{"formula": "an O vacancy near the interface of amorphous Al2O3 on amorphous SiO2", "case": "2.1 Å into the amorphous Al2O3 from interface 2, at a site bonded to 3 Al", "xc": "HSE06 hybrid DFT", "remark": "one site in one model; a metastable level; includes a wider rearrangement of the stack; this method missed its lab check", "transition level above valence band of amorphous Al2O3 (+1/0) [eV]": 2.49, "transition level below conduction band of amorphous Al2O3 (+1/0) [eV]": 2.95, "transition level above valence band of amorphous SiO2 (+1/0) [eV]": 2.97, "transition level below conduction band of amorphous SiO2 (+1/0) [eV]": 4.50}